Ta(110) on HfO2(001) (baddeleyite structure) was studied in r²SCAN+rVV10 with HSE06 band edges, where its n-type Schottky barrier equals 1.39 eV.

Fm3̄m NdS(100)/R3̄m NaYS₂(0001), fit 2 was studied in r²SCAN+rVV10 with HSE06 band edges (remark: this method failed a lab check: a barrier's change between two metals on one substrate; 4f levels left out), where its n-type Schottky barrier equals 0.227 eV and its p-type Schottky barrier equals 2.95 eV.

Within r²SCAN+rVV10 with HSE06 band edges, Pd(110)/single-layer GaS (remark: this method failed a lab check: a barrier's change between two contacts, against spectra) is found to have an n-type Schottky barrier of 1.13 eV and a p-type Schottky barrier of 2.15 eV.

Within r²SCAN+rVV10 with HSE06 band edges, a film of W(110) on ZrO₂(210) (polar orthorhombic hafnia structure) is found to have an n-type Schottky barrier of 1.75 eV.

Within r²SCAN+rVV10 with HSE06 band edges, Pm3̄m MgAu(110)/Cmcm NaAlF₄(010) (remark: this method failed a lab check: a barrier's change between two metals on one substrate) is found to have an n-type Schottky barrier of 2.06 eV and a p-type Schottky barrier of 7.23 eV.

Pnma HfSi(110)/I4₁/amd BaCu₂O₂(001), fit 2 was studied in r²SCAN+rVV10 with HSE06 band edges (remark: this method failed a lab check: a barrier's change between two metals on one substrate), where its n-type Schottky barrier equals 0.315 eV and its p-type Schottky barrier equals 2.27 eV.

Within r²SCAN with HSE06 band edges, LaSi on InAs(001) (remark: this method failed a lab check: a barrier's change between two contacts on one III–V crystal; this method failed a lab check: a barrier's change between two nitrides or other such compounds on Si or Ge) is found to have an n-type Schottky barrier of -0.384 eV and a p-type Schottky barrier of 0.633 eV.

monolayer MoSe2 on Ti(0001) was studied in r²SCAN+rVV10 with HSE06 band edges (remark: this method failed a lab check: a barrier's change between two contacts, against spectra), where its n-type Schottky barrier equals 0.753 eV and its p-type Schottky barrier equals 1.05 eV.

Within r²SCAN+rVV10 with HSE06 band edges, a film of Cr(110) on SrF₂(110) (fluorite type) is found to have an n-type Schottky barrier of 2.84 eV.

Er on AlAs(110) was studied in r²SCAN with HSE06 band edges (remark: this method failed a lab check: a barrier's change between two contacts on one III–V crystal; this method failed a lab check: a barrier's change between two nitrides or other such compounds on Si or Ge; 4f levels left out), where its n-type Schottky barrier equals 0.427 eV and its p-type Schottky barrier equals 1.57 eV.

P6/mmm YbSi2(11-20) on P-3m1 Mg3Sb2(10-11) was studied in r²SCAN+rVV10 with HSE06 band edges (remark: this method failed a lab check: a barrier's change between two metals on one substrate), where its n-type Schottky barrier equals 0.527 eV and its p-type Schottky barrier equals -0.00969 eV.

Pm3̄m TiRu(100)/P2₁/c Ag₂SiS₃(001) was studied in r²SCAN+rVV10 with HSE06 band edges (remark: this method failed a lab check: a barrier's change between two metals on one substrate), where its n-type Schottky barrier equals -0.101 eV and its p-type Schottky barrier equals 2.61 eV.

Cd(0001) on Hf-ended SrHfO3(101) (orthorhombic perovskite structure) was studied in r²SCAN+rVV10 with HSE06 band edges, where its n-type Schottky barrier equals 2.61 eV.

Immm V₃B₄(001)/R3̄m RbLuS₂(0001), fit 3 was studied in r²SCAN+rVV10 with HSE06 band edges (remark: this method failed a lab check: a barrier's change between two metals on one substrate), where its n-type Schottky barrier equals 2.99 eV and its p-type Schottky barrier equals 0.241 eV.

Within r²SCAN+rVV10 with HSE06 band edges, P6₃/mmc La(0001)/Pm3̄m CsPbF₃(100), fit 2 (remark: this method failed a lab check: a barrier's change between two metals on one substrate) is found to have an n-type Schottky barrier of 0.981 eV and a p-type Schottky barrier of 1.78 eV.

Within r²SCAN+rVV10 with HSE06 band edges, Fm-3m TaN(100) on Fm-3m Na2Se(110) (remark: this method failed a lab check: a barrier's change between two metals on one substrate) is found to have an n-type Schottky barrier of 0.221 eV and a p-type Schottky barrier of 2.73 eV.